- bare TiN (100) substrate, surface N atom (bonded to 5 Ti, and to Si of the adsorbate; level with the adsorbate-free surface's top heavy atom) beside intact adsorbed Si2H6, coverage 0.86 per nm²: r2SCAN+rVV10 shortest N–Ti bond 2.14 Å, distance from N to its farthest bonded Ti neighbor 2.25 Å, distance from surface N to the bonded Si atom of the adsorbate 1.75 Å